reaction Ni(Me-amd)2(g) → Ni(s) + CH3NC(CH3)NCH2(g) + CH3CHNCH3(g) + HCN(g) + H2(g), Me-amd: N,N'-dimethylacetamidinate by rev-vdW-DF2 (remark: this method missed its lab check, putting depositions too far uphill) => electronic reaction energy 2.37 eV, reaction free energy with each gas at 1 bar (200 °C) -0.15 eV, reaction free energy with each gas at 1 bar (300 °C) -0.59 eV, reaction free energy with each gas at 1 bar (400 °C) -1.03 eV
reaction Cu(hfac)(vtms)(g) + 2 Al(C2H5)3(g) → CuAl2(s) + vtms(g) + 3/5 CHCCHCCF2(g) + 6 C2H4(g) + 2 CO(g) + 1/2 H2(g) + 24/5 HF(g), hfac: hexafluoroacetylacetonate, vtms: vinyltrimethylsilane, SiC5H12 by r2SCAN+rVV10//rev-vdW-DF2 (remark: this method missed its lab check, putting depositions too far uphill) => electronic reaction energy 8.43 eV, reaction free energy with each gas at 1 bar (200 °C) -0.81 eV, reaction free energy with each gas at 1 bar (300 °C) -2.56 eV, reaction free energy with each gas at 1 bar (400 °C) -4.29 eV
reaction Co(Me-amd)2(g) + 4 HCOOH(g) → Co(s) + 4 HCN(g) + 8 CO(g) + 11 H2(g), Me-amd: N,N'-dimethylacetamidinate by optB88-vdW//rev-vdW-DF2 (remark: this method missed its lab check, putting depositions too far uphill) => electronic reaction energy 15.45 eV, reaction free energy with each gas at 1 bar (200 °C) 0.82 eV, reaction free energy with each gas at 1 bar (300 °C) -1.62 eV, reaction free energy with each gas at 1 bar (400 °C) -4.07 eV
reaction 9 Cu(P(CH3)3)(acac)(g) + 9 [Al(CH3)2Cl]2(g) → Cu9Al4(s) + 9 Al(acac)Cl2(g) + 5 Al(CH3)3(g) + 9 P(CH3)3(g) + 21 CH3(g), acac: acetylacetonate by r2SCAN+rVV10//rev-vdW-DF2 (remark: this method missed its lab check, putting depositions too far uphill) => electronic reaction energy 22.55 eV, reaction free energy with each gas at 1 bar (200 °C) 2.74 eV, reaction free energy with each gas at 1 bar (300 °C) -0.81 eV, reaction free energy with each gas at 1 bar (400 °C) -4.30 eV
reaction Sc(Me-amd)3(g) + 3 SiH2I2(g) → ScSi(s) + 2 SiHI3(g) + 4 C2H2(g) + 4 HCN(g) + 19/2 H2(g) + N2(g), Me-amd: N,N'-dimethylacetamidinate by r2SCAN+rVV10//rev-vdW-DF2 (remark: this method missed its lab check, putting depositions too far uphill) => electronic reaction energy 22.44 eV, reaction free energy with each gas at 1 bar (200 °C) 9.27 eV, reaction free energy with each gas at 1 bar (300 °C) 7.03 eV, reaction free energy with each gas at 1 bar (400 °C) 4.76 eV
the reaction Cu(hfac)2(g) + CH3CH2OH(g) → Cu(s) + 2 Hhfac(g) + CH3CHO(g), Hhfac: hexafluoroacetylacetone (enol), hfac: hexafluoroacetylacetonate by optB88-vdW//rev-vdW-DF2 (remark: this method missed its lab check, putting depositions too far uphill) => electronic reaction energy -0.02 eV, reaction free energy with each gas at 1 bar (200 °C) -1.06 eV, reaction free energy with each gas at 1 bar (300 °C) -1.25 eV, reaction free energy with each gas at 1 bar (400 °C) -1.43 eV
reaction Pt(CH3)2(CO)2(g) → Pt(s) + 3/2 C(s) + CO2(g) + 3/2 CH4(g) by optB88-vdW//rev-vdW-DF2 (remark: this method missed its lab check, putting depositions too far uphill) => electronic reaction energy -2.75 eV, reaction free energy with each gas at 1 bar (200 °C) -3.29 eV, reaction free energy with each gas at 1 bar (300 °C) -3.40 eV, reaction free energy with each gas at 1 bar (400 °C) -3.50 eV
the reaction Zr(CH3)2Cp2(g) + 2 SiH3N(CH3)2(g) → ZrSi2(s) + 2 CH3NCH2(g) + 6 C2H4(g) by rev-vdW-DF2 (remark: this method missed its lab check, putting depositions too far uphill) => electronic reaction energy 3.77 eV, reaction free energy with each gas at 1 bar (200 °C) 0.15 eV, reaction free energy with each gas at 1 bar (300 °C) -0.61 eV, reaction free energy with each gas at 1 bar (400 °C) -1.36 eV
reaction 7 Al(C2H5)3(g) + ZrF4(g) → ZrAl3(s) + 4 Al(C2H5)2F(g) + 13 C2H4(g) + 13/2 H2(g) by r2SCAN+rVV10//rev-vdW-DF2 (remark: this method missed its lab check, putting depositions too far uphill) => electronic reaction energy 11.60 eV, reaction free energy with each gas at 1 bar (200 °C) 0.25 eV, reaction free energy with each gas at 1 bar (300 °C) -1.74 eV, reaction free energy with each gas at 1 bar (400 °C) -3.72 eV
reaction 2 Co(s) + SiH(CH3)3(g) → Co2Si(s) + 1/2 C(s) + 5/2 CH4(g) by r2SCAN+rVV10//rev-vdW-DF2 (remark: not checked against measurements) => electronic reaction energy -1.39 eV, reaction free energy with each gas at 1 bar (200 °C) -2.09 eV, reaction free energy with each gas at 1 bar (300 °C) -2.24 eV, reaction free energy with each gas at 1 bar (400 °C) -2.38 eV
reaction 5 Mo(CO)₆(g) + 3 SiH₄(g) → Mo₅Si₃(s) + 30 CO(g) + 6 H₂(g) by rev-vdW-DF2 (remark: this method missed its lab check, putting depositions too far uphill) => electronic reaction energy 21.73 eV, reaction free energy with each gas at 1 bar (200 °C) 1.41 eV, reaction free energy with each gas at 1 bar (300 °C) -2.44 eV, reaction free energy with each gas at 1 bar (400 °C) -6.26 eV
reaction Mo(CO)₆(g) + 2 SiH₃N(CH₃)₂(g) → MoSi₂(s) + 2 CH₃NCH₂(g) + 6 CO(g) + 4 H₂(g) by RPBE//rev-vdW-DF2 (remark: this method missed its lab check, putting depositions too far uphill) => electronic reaction energy 5.52 eV, reaction free energy with each gas at 1 bar (200 °C) -0.92 eV, reaction free energy with each gas at 1 bar (300 °C) -2.09 eV, reaction free energy with each gas at 1 bar (400 °C) -3.27 eV
reaction 178/5 CuAl(s) + Cu(hfac)2(g) → 61/15 Cu9Al4(s) + 4/3 Al2O3(s) + 19/6 Al4C3(s) + 4 AlF3(s) + 1/2 CH4(g), hfac: hexafluoroacetylacetonate by RPBE//rev-vdW-DF2 (remark: this method missed its lab check, putting depositions too far uphill) => electronic reaction energy -39.83 eV, reaction free energy with each gas at 1 bar (200 °C) -38.19 eV, reaction free energy with each gas at 1 bar (300 °C) -37.77 eV, reaction free energy with each gas at 1 bar (400 °C) -37.40 eV
reaction Mo((CH3)3CN)2Cl2(g) + chd(g) → Mo(s) + C6H6(g) + 2 CH3C(CH2)CH3(g) + H2(g) + N2(g) + 2 HCl(g), chd: 1,3-cyclohexadiene by optB88-vdW//rev-vdW-DF2 (remark: this method missed its lab check, putting depositions too far uphill) => electronic reaction energy 2.88 eV, reaction free energy with each gas at 1 bar (200 °C) -1.12 eV, reaction free energy with each gas at 1 bar (300 °C) -1.83 eV, reaction free energy with each gas at 1 bar (400 °C) -2.54 eV
reaction Ru(tmm)(CO)3(g) + 26/9 O3(g) → Ru(s) + 4 CO2(g) + 3 CO(g) + 7/3 H2(g) + 2/3 H2O(g), tmm: trimethylenemethane by optB88-vdW//rev-vdW-DF2 (remark: this method missed its lab check, putting depositions too far uphill) => electronic reaction energy -19.17 eV, reaction free energy with each gas at 1 bar (200 °C) -23.49 eV, reaction free energy with each gas at 1 bar (300 °C) -24.30 eV, reaction free energy with each gas at 1 bar (400 °C) -25.11 eV
overall reaction Ti(C<sub>6</sub>H<sub>6</sub>)<sub>2</sub>(g) + 4 SiH<sub>2</sub>I<sub>2</sub>(g) = TiSi<sub>2</sub>(s) + 2 C<sub>6</sub>H<sub>6</sub>(g) + 2 SiI<sub>4</sub>(g) + 4 H<sub>2</sub>(g) by rev-vdW-DF2 (remark: this method missed its lab check, putting depositions too far uphill) => electronic reaction energy -1.95 eV, reaction free energy with each gas at 1 bar (200 °C) -3.30 eV, reaction free energy with each gas at 1 bar (300 °C) -3.56 eV, reaction free energy with each gas at 1 bar (400 °C) -3.82 eV
the reaction 2 WOF4(g) + 3/4 Si2H6(g) → W(s) + WO2F2(g) + 3/2 SiF4(g) + 9/4 H2(g) by RPBE//rev-vdW-DF2 (remark: this method missed its lab check, putting depositions too far uphill) => electronic reaction energy -3.90 eV, reaction free energy with each gas at 1 bar (200 °C) -4.91 eV, reaction free energy with each gas at 1 bar (300 °C) -5.10 eV, reaction free energy with each gas at 1 bar (400 °C) -5.30 eV
reaction Ir(cod)Cp(g) + 69/2 O3(g) → Ir(s) + 13 CO2(g) + 69/2 O2(g) + 17/2 H2O(g), cod: 1,5-cyclooctadiene by r2SCAN+rVV10//rev-vdW-DF2 (remark: this method missed its lab check, putting depositions too far uphill) => electronic reaction energy -133.80 eV, reaction free energy with each gas at 1 bar (200 °C) -147.64 eV, reaction free energy with each gas at 1 bar (300 °C) -150.65 eV, reaction free energy with each gas at 1 bar (400 °C) -153.59 eV
the reaction Rh(EtCp)(CO)2(g) + 2 CH3OH(g) → Rh(s) + EtCpH(g) + 1/20 cyclo[C(CHCH3)CHCHCHCH](g) + 2 CO2(g) + 33/20 CH4(g), EtCpH: 1-ethylcyclopentadiene by RPBE//rev-vdW-DF2 (remark: this method missed its lab check, putting depositions too far uphill) => electronic reaction energy -2.21 eV, reaction free energy with each gas at 1 bar (200 °C) -3.17 eV, reaction free energy with each gas at 1 bar (300 °C) -3.35 eV, reaction free energy with each gas at 1 bar (400 °C) -3.52 eV
reaction 6 AlH3(N(CH3)3)(g) + 1/3 Ru3(CO)12(g) → RuAl6(s) + 6 N(CH3)3(g) + 4 CO(g) + 9 H2(g) by r2SCAN+rVV10//rev-vdW-DF2 (remark: this method missed its lab check, putting depositions too far uphill) => electronic reaction energy 1.26 eV, reaction free energy with each gas at 1 bar (200 °C) -6.94 eV, reaction free energy with each gas at 1 bar (300 °C) -8.51 eV, reaction free energy with each gas at 1 bar (400 °C) -10.10 eV
the reaction 2 Ni(EtCp)2(g) + SiH2I2(g) → Ni2Si(s) + 4 cyclo[C(CHCH3)CHCHCHCH](g) + 3 H2(g) + I2(g) by optB88-vdW//rev-vdW-DF2 (remark: this method missed its lab check, putting depositions too far uphill) => electronic reaction energy 2.48 eV, reaction free energy with each gas at 1 bar (200 °C) -1.42 eV, reaction free energy with each gas at 1 bar (300 °C) -2.10 eV, reaction free energy with each gas at 1 bar (400 °C) -2.78 eV
reaction RuF₅(g) + 4/3 Al(CH₃)₃(g) → RuAl(s) + 1/3 AlF₃(g) + 4 CH₃F(g) by optB88-vdW//rev-vdW-DF2 (remark: this method missed its lab check, putting depositions too far uphill) => electronic reaction energy -4.81 eV, reaction free energy with each gas at 1 bar (200 °C) -5.45 eV, reaction free energy with each gas at 1 bar (300 °C) -5.61 eV, reaction free energy with each gas at 1 bar (400 °C) -5.76 eV
reaction 8/3 CoAl(s) + Co(tmeda)Cl2(g) → 2/3 AlCl3(s) + 2 AlN(s) + 11/3 Co(s) + 2 C(s) + 4 CH4(g), tmeda: tetramethylethylenediamine by rev-vdW-DF2 (remark: this method missed its lab check, putting depositions too far uphill) => electronic reaction energy -7.32 eV, reaction free energy with each gas at 1 bar (200 °C) -9.41 eV, reaction free energy with each gas at 1 bar (300 °C) -9.76 eV, reaction free energy with each gas at 1 bar (400 °C) -10.10 eV
the reaction Ni(dmap)2(g) + 3 Al(CH3)3(g) → NiAl(s) + 2 Al(dmap)(CH3)2(g) + 5 CH3(g), dmap: 1-dimethylamino-2-propoxide by r2SCAN+rVV10//rev-vdW-DF2 (remark: this method missed its lab check, putting depositions too far uphill) => electronic reaction energy 2.60 eV, reaction free energy with each gas at 1 bar (200 °C) 0.44 eV, reaction free energy with each gas at 1 bar (300 °C) 0.06 eV, reaction free energy with each gas at 1 bar (400 °C) -0.31 eV
reaction Cu(hfac)2(g) + Al(CH3CH(CH2)CH3)3(g) → CuAl(s) + 2 Hhfac(g) + 1/2 CH3CH(CH3)CH3(g) + 5/2 CH3C(CH2)CH3(g), Hhfac: hexafluoroacetylacetone (enol), hfac: hexafluoroacetylacetonate by r2SCAN+rVV10//rev-vdW-DF2 (remark: this method missed its lab check, putting depositions too far uphill) => electronic reaction energy 0.30 eV, reaction free energy with each gas at 1 bar (200 °C) -2.25 eV, reaction free energy with each gas at 1 bar (300 °C) -2.74 eV, reaction free energy with each gas at 1 bar (400 °C) -3.23 eV
overall reaction HfCl<sub>4</sub>(g) + 4 SiH<sub>2</sub>Cl<sub>2</sub>(g) = HfSi<sub>2</sub>(s) + 2 SiCl<sub>2</sub>(g) + 8 HCl(g) by r2SCAN+rVV10//rev-vdW-DF2 (remark: this method missed its lab check, putting depositions too far uphill) => electronic reaction energy 10.55 eV, reaction free energy with each gas at 1 bar (200 °C) 7.26 eV, reaction free energy with each gas at 1 bar (300 °C) 6.63 eV, reaction free energy with each gas at 1 bar (400 °C) 5.99 eV
reaction Rh(CH2CHCH2)3(g) + Al(CH3)3(g) → RhAl(s) + 5/2 CH3CHCH2(g) + 9/4 C2H4(g) by r2SCAN+rVV10//rev-vdW-DF2 (remark: this method missed its lab check, putting depositions too far uphill) => electronic reaction energy -2.17 eV, reaction free energy with each gas at 1 bar (200 °C) -4.13 eV, reaction free energy with each gas at 1 bar (300 °C) -4.53 eV, reaction free energy with each gas at 1 bar (400 °C) -4.91 eV
reaction 9 ZrSi2(s) + Zr(N(CH3)2)3Cp(g) → 7 ZrSi(s) + 11 SiC(s) + 3 ZrN(s) + 23/2 H2(g) by r2SCAN+rVV10//rev-vdW-DF2 (remark: this method missed its lab check, putting depositions too far uphill) => electronic reaction energy -9.40 eV, reaction free energy with each gas at 1 bar (200 °C) -16.69 eV, reaction free energy with each gas at 1 bar (300 °C) -17.68 eV, reaction free energy with each gas at 1 bar (400 °C) -18.70 eV
reaction Ni(iPr-dad)2(g) + 2 SiH2I2(g) → NiSi2(s) + 2 iPr-dad(g) + 2 H2(g) + 2 I2(g), iPr-dad: 1,4-diisopropyl-1,4-diazabutadiene by optB88-vdW//rev-vdW-DF2 (remark: this method missed its lab check, putting depositions too far uphill) => electronic reaction energy 2.49 eV, reaction free energy with each gas at 1 bar (200 °C) 0.35 eV, reaction free energy with each gas at 1 bar (300 °C) -0.06 eV, reaction free energy with each gas at 1 bar (400 °C) -0.47 eV
reaction Ti(CH3)2Cp2(g) + (CH3)2NNH2(g) → TiN(s) + 2 CpH(g) + CH3NCH2(g) + CH3(g) + CH4(g) by r2SCAN+rVV10//rev-vdW-DF2 (remark: this method missed its lab check, putting depositions too far uphill) => electronic reaction energy -0.20 eV, reaction free energy with each gas at 1 bar (200 °C) -2.76 eV, reaction free energy with each gas at 1 bar (300 °C) -3.21 eV, reaction free energy with each gas at 1 bar (400 °C) -3.66 eV
reaction 22 HfSi(s) + Hf(CH3)2Cp2(g) → 11 HfSi2(s) + 12 HfC(s) + 8 H2(g) by rev-vdW-DF2 (remark: this method missed its lab check, putting depositions too far uphill) => electronic reaction energy -6.63 eV, reaction free energy with each gas at 1 bar (200 °C) -12.32 eV, reaction free energy with each gas at 1 bar (300 °C) -13.07 eV, reaction free energy with each gas at 1 bar (400 °C) -13.88 eV
reaction Sc(Me-amd)Cp2(g) + 3 AlH3(N(CH3)3)(g) → Al3Sc(s) + 30/11 CpH(g) + 24/11 N(CH3)3(g) + 31/11 HCN(g) + 89/11 H2(g), Me-amd: N,N'-dimethylacetamidinate by optB88-vdW//rev-vdW-DF2 (remark: this method missed its lab check, putting depositions too far uphill) => electronic reaction energy 9.45 eV, reaction free energy with each gas at 1 bar (200 °C) 0.74 eV, reaction free energy with each gas at 1 bar (300 °C) -0.81 eV, reaction free energy with each gas at 1 bar (400 °C) -2.36 eV